single Zr adatom at a close-packed step of Ta(110) / RPBE (remark: the same calculation in r2SCAN+rVV10 missed its lab check on metal adatoms) / adatom adsorption energy at the lower step edge, referenced to the isolated atom (negative if bound): -6.222 eV
α-cristobalite SiO2(101) with 4.9 single silanols per nm², band of the symmetric C-H stretch of CH3 bonded to Si (3 modes per cell) at the reacting site before the step O-SiMe3* + WF6 → O-WF5* + SiMe3F (earlier: SiMe3(NMe2) binds at O-H and loses NMe2 as HNMe2), 1.6 nm² cell / r2SCAN+rVV10 / ⟨d⟩ of the stretching bonds: 1.095 Å / Cartesian spring constant between the bonded atoms along the internuclear axis: 30.0 eV/Å²
ZrF3* ⟶ ZrF2* + F* on the Si-terminated ZrSi2(021) surface (c < a < b) / r2SCAN+rVV10//rev-vdW-DF2 (remark: the same calculation in rev-vdW-DF2 missed its lab check) / activation energy (E_a) relative to the adsorbed reactant state: 1.03 eV
hydroxyl-terminated α-Al2O3(0001) (15.3 μ-OH/nm²), band of the Al-O stretch of OH bonded to two Al and Ru (2 modes per cell) at the reacting site after the step O-H* + Ru(EtCp)2 → O-Ru(EtCp)* + EtCpH, A_cell = 1.4 nm² / r2SCAN+rVV10 (remark: such values missed their lab check in r2SCAN+rVV10; the product may have lower forms; less sure, as it couples to atoms that were held) / intensity-weighted centroid of the harmonic frequencies: 649 cm-1 / harmonic band position after H → D exchange: 631 cm-1
niobium(IV) carbide (Fm-3m, no. 225), F hopping between interstitial positions, resting configuration: F substitutes for C and expels it, in 1 bar HF + 1 bar H2, ideal dilute solution without compound formation / r2SCAN + harmonic transition-state theory (remark: not checked against measurements; the defect's cell may have distorted, which slightly raises its energy; one saddle of the network is mostly a move of host atoms, with an assumed prefactor) / log₁₀[Φ/(atoms m⁻¹ s⁻¹)] at 100 °C: -65.4 / log₁₀[Φ/(atoms m⁻¹ s⁻¹)] at 400 °C: -28.5 / log₁₀[Φ/(atoms m⁻¹ s⁻¹)] at 800 °C: -11.3
zinc-blende GaSb (F-43m), interstitial Zn, neutral / r2SCAN + T-matrix and Boltzmann transport (remark: this method missed its lab check) / κ_lat(300 K) at a defect concentration of 1×10¹⁷ cm⁻³: 36.1 W m-1 K-1 / lattice thermal conductivity at 300 K for a defect concentration of 1 × 10¹⁸ cm⁻³: 34.9 W m-1 K-1 / lattice thermal conductivity (LTC) with 1 × 10^19 defects/cm^3 at T = 300 K: 28.7 W m-1 K-1 / lattice thermal conductivity at 300 K for a defect concentration of 1 × 10²⁰ cm⁻³: 16.5 W m-1 K-1 / lattice thermal conductivity κ_L (300 K, 1e21 defects/cm³): 7.04 W m-1 K-1
SrF2 (111), reaction Sr(CH3COO)* + F* → Sr vacancy + SrF(CH3COO)(g) at a top Sr atom (originally bonded to 7 F), A = 1.29 nm² per surface cell / rev-vdW-DF2//r2SCAN+rVV10 (remark: not checked against measurements) / desorption energy (E_des) of the etch product: 5.66 eV
vacancy-compensated Ba-doped HfO2 (monoclinic, P21/c) with 6.25% Ba on cation sites and 3.12% vacancies on O sites, coherent with the (111) plane of the polar phase at +2% biaxial strain, in its own most stable orientation, one SQS supercell (Hf30Ba2O62) / r2SCAN+rVV10 (remark: not checked against measurements; the monoclinic phase is strongly distorted) / min(a_pc, b_pc, c_pc): 5.102 Å / intermediate pseudocubic lattice constant: 5.203 Å / longest pseudocubic lattice parameter: 5.432 Å
o-ZrO2 (Pca2_1) anion-doped with S on 6.25% of the anion sublattice, zero stress, Zr32O60S4 supercell, homogeneous switching via Pbcm with O atoms crossing the cation planes / r2SCAN+rVV10 (remark: this method missed its lab check; real films switch at far lower fields) / intrinsic E_c from the steepest slope of the path (forward): 9.0 MV/cm / E_c,int from the path's maximum slope, backward direction: 8.9 MV/cm
H-decorated V_N near the interface between Si3N4 and the polar GaN surfaces, interface 1, GaN (0001) (Ga face)/amorphous Si3N4, d = 1.2 Å into the Si3N4 / TASK (remark: one site in one model; the passivant doesn't stay bonded at the defect; the same calculation in HSE06 missed its lab check) / energy of the +2/0 transition level relative to the valence-band edge of GaN: 1.51 eV
Al substituting for Si at the coincidence interface of Si-terminated NiSi2(111) with N-terminated TiN(111), one solute atom per 0.88 nm², matched at 7:12 surface cells, rotated by 10.9°, TiN strained by -2.8% and -2.8% / r2SCAN (remark: not checked against measurements; an idealized interface, with no sites tried inside the TiN) / E_seg,min (from a substitutional site in bulk NiSi2, negative if bound): 0.07 eV
carborundum (F-43m, no. 216), (110)[001] shear loading, all other σ_ij = 0 / RPBE (remark: the same calculation in r2SCAN missed its lab check) / τ_ideal (true shear stress, first peak): 49.2 GPa